Calculated properties

Compound	Space group	System	Theory	Remark	Surface energy [J/m2]
Sc3AuAl2	P4/mmm	(110) surface, 7.2 Å film	r2SCAN	-	1.36
Sn3Pd2Y3(10-10) surface	P-62m	film thickness 19.6 Å	MACE-MPA-0 (machine-learned potential)	-	1.22
Ni3Ge4(001) surface	C2/m	film thickness 9.3 Å	HISS	doubtful: it includes the strain energy of another functional's geometry	1.28
Pd3Zr(100) surface	I4/mmm	film thickness 7.9 Å	r2SCAN+rVV10	doubtful: it includes the strain energy of another functional's geometry	2.28
Ni7As2Te(100) surface	I4/mmm	film thickness 7.6 Å	HSE06	doubtful: it includes the strain energy of another functional's geometry	0.93
CuPtBa2(11-20) surface	R3m	film thickness 4.4 Å	r2SCAN	-	0.55
SrS3	Aea2	(100) surface, 16.9 Å film	PET-OMat-S (machine-learned potential)	-	0.25
HfRuSb	F-43m	(110) surface, 4.4 Å film	HISS	doubtful: it includes the strain energy of another functional's geometry	1.60
barium hexafluorosilicate (BaSiF6)	Fm-3m	(110) slab, film thickness 12.1 Å	r2SCAN-L	doubtful: it includes the strain energy of another functional's geometry	0.52
NbRh	P4/mmm	(101) surface, 11.4 Å film	LDA	doubtful: it includes the strain energy of another functional's geometry	2.57
TaAu4	I4/mmm	(110) surface, 6.2 Å film	EAM (force field)	-	1.14
Al2PdPt2Zr3Mg(110) surface	Amm2	film thickness 5.2 Å	PBEsol	-	1.92